First-principles data

HSE gives B2MgO5Sr (space group P21/c) a calculated E_gap of 6.62 eV. HSE gives CrO5P (space group Pnma) a calculated E_gap of 3.20 eV. HSE gives C11H19NO5 (space group P21) a calculated E_gap of 6.37 eV. HSE predicts that K6O5Pb2 (space group P-1) has a calculated E_gap of 3.08 eV. r2SCAN+U gives Ba2O6SmU (space group I4/m) (remark: 4f levels left out) a calculated E_gap of 2.76 eV. r2SCAN+U predicts that Br8NpPb2Tl (space group P2/m) has a calculated E_gap of 2.56 eV. HSE gives Sb2ScSr2 (space group Ibam) a calculated E_gap of 0.40 eV. HSE gives C12H12HgI2N2 (space group P-1) a calculated E_gap of 3.20 eV. r²SCAN predicts that Rb2KHg2F7 (space group I4/mmm) has a calculated E_gap of 1.81 eV. HSE predicts that RbNiAsF6 (space group P3) has a calculated E_gap of 5.52 eV. r²SCAN gives Mn4P4V5 (space group I4/m) a calculated E_gap of 0.00 eV. r²SCAN predicts that Cu2PaS4Tl2 (space group C2/m) has a calculated E_gap of 0.00 eV. r²SCAN predicts that Cu2InSSe2 (space group Cc) has a calculated E_gap of 0.00 eV. HSE gives AgKO8S2 (space group P-1) a calculated E_gap of 2.07 eV. HSE predicts that AlBa2CuF9 (space group P21) has a calculated E_gap of 4.31 eV. HSE gives Au3In (space group P63/mmc) a calculated E_gap of 0.00 eV.